DFT results

Formula & Symmetry & System & Theory & Result \\
\hline
Cu2BeSiTe4 & I-42m & interstitial H & r2SCAN, against HSE06's band edges & donor level below the CBM 0.63 eV; energy separation between the deepest defect level and the nearest band edge 0.18 eV; acceptor level above the VBM 0.18 eV; defect formation energy of interstitial hydrogen in the +1 charge state for E$_F$ at the top of the valence band 1.63 eV \\
Cu$_3$PSe$_2$S$_2$ & Pmn2$_1$ & point defect H$_\text{i}$ & r2SCAN, against HSE06's band edges & donor level below the CBM 0.94 eV; acceptor level above the VBM 0.72 eV; energy separation between the deepest defect level and the nearest band edge 0.72 eV; defect formation energy of interstitial hydrogen in the +1 charge state for E$_F$ at the top of the valence band 1.11 eV \\
CuBe$_2$AlS$_4$ & Pmn2$_1$ & point defect Ni$_\text{Cu}$ & r2SCAN, against HSE06's band edges & donor level below the CBM 2.99 eV; acceptor level above the VBM 2.50 eV; energy separation between the deepest defect level and the nearest band edge 1.47 eV; photon energy at the acceptor emission maximum 2.25 eV; classical capture barrier 5.08 eV \\
HfO2 & Pca21 & interstitial H & r2SCAN, against HSE06's band edges & donor level below the CBM 2.18 eV; energy separation between the deepest defect level and the nearest band edge 2.18 eV; acceptor level above the VBM 3.90 eV; H⁺ interstitial formation energy at the top of the valence band (chemical potential from H$_2$ gas) -1.76 eV \\
Li6SbAs & I41/amd & interstitial H & r2SCAN, against HSE06's band edges & donor level below the CBM 0.87 eV; acceptor level above the VBM 0.51 eV; energy separation between the deepest defect level and the nearest band edge 0.51 eV; H⁺ interstitial formation energy at the top of the valence band (chemical potential from H$_2$ gas) 1.07 eV \\
ZnBe$_2$Se$_3$ & Cc & point defect H$_\text{i}$ & r2SCAN, against HSE06's band edges & donor level below the CBM 1.96 eV; energy separation between the deepest defect level and the nearest band edge 1.57 eV; acceptor level above the VBM 1.57 eV; defect formation energy of interstitial hydrogen in the +1 charge state for E$_F$ at the top of the valence band 0.98 eV \\
CdAlSbSe & R3m & point defect H$_\text{i}$ & r2SCAN, against HSE06's band edges & donor level below the CBM 0.30 eV; acceptor level above the VBM 0.94 eV; energy separation between the deepest defect level and the nearest band edge 0.30 eV; defect formation energy of interstitial hydrogen in the +1 charge state for E$_F$ at the top of the valence band 1.03 eV \\
PtMo$_2$O$_8$ & C2/c & point defect N$_\text{O}$ & r2SCAN, against HSE06's band edges & donor level below the CBM 1.59 eV; acceptor level above the VBM 1.84 eV; energy separation between the deepest defect level and the nearest band edge 0.84 eV; photon energy at the acceptor emission maximum 1.27 eV; classical capture barrier 0.71 eV \\
K$_2$AgSb & Cmcm & point defect H$_\text{i}$ & r2SCAN, against HSE06's band edges & donor level below the CBM 0.70 eV; acceptor level above the VBM 0.99 eV; energy separation between the deepest defect level and the nearest band edge 0.70 eV; defect formation energy of interstitial hydrogen in the +1 charge state for E$_F$ at the top of the valence band 0.60 eV \\
Y3TaO7 & C2221 & interstitial H & r2SCAN, against HSE06's band edges & donor level below the CBM 1.93 eV; acceptor level above the VBM 3.21 eV; energy separation between the deepest defect level and the nearest band edge 1.93 eV; H⁺ interstitial formation energy at the top of the valence band (chemical potential from H$_2$ gas) -1.81 eV \\
CuGa2TaN4 & Pmn21 & interstitial H & r2SCAN, against HSE06's band edges & donor level below the CBM 0.36 eV; acceptor level above the VBM 2.09 eV; energy separation between the deepest defect level and the nearest band edge 0.36 eV; defect formation energy of interstitial hydrogen in the +1 charge state for E$_F$ at the top of the valence band -0.21 eV \\
Na$_3$SbO & P2$_1$ & point defect H$_\text{i}$ & r2SCAN+rVV10, against HSE06's band edges & donor level below the CBM 0.74 eV; acceptor level above the VBM 0.58 eV; energy separation between the deepest defect level and the nearest band edge 0.58 eV; defect formation energy of interstitial hydrogen in the +1 charge state for E$_F$ at the top of the valence band 0.75 eV \\
roquesite (CuInS$_2$) & - & point defect H$_\text{i}$ & r2SCAN, against HSE06's band edges & donor level below the CBM 0.06 eV; acceptor level above the VBM 1.13 eV; energy separation between the deepest defect level and the nearest band edge 0.06 eV; defect formation energy of interstitial hydrogen in the +1 charge state for E$_F$ at the top of the valence band 0.84 eV \\
Ag2CdGeS4 & Pmn21 & Pd on Ag's site & r2SCAN+rVV10, against HSE06's band edges & donor level below the CBM 1.23 eV; acceptor level above the VBM 1.25 eV; energy separation between the deepest defect level and the nearest band edge 0.56 eV; photon energy at the acceptor emission maximum 1.04 eV; classical capture barrier 1.40 eV \\
BeAl35C26As & Cm & interstitial H & r2SCAN, against HSE06's band edges & donor level below the CBM 0.59 eV; acceptor level above the VBM 0.69 eV; energy separation between the deepest defect level and the nearest band edge 0.59 eV; defect formation energy of interstitial hydrogen in the +1 charge state for E$_F$ at the top of the valence band 0.48 eV \\
Ag$_3$TaTe$_3$Se & Pmn2$_1$ & point defect H$_\text{i}$ & r2SCAN, against HSE06's band edges & donor level below the CBM 0.87 eV; energy separation between the deepest defect level and the nearest band edge 0.34 eV; acceptor level above the VBM 0.34 eV; defect formation energy of interstitial hydrogen in the +1 charge state for E$_F$ at the top of the valence band 1.26 eV \\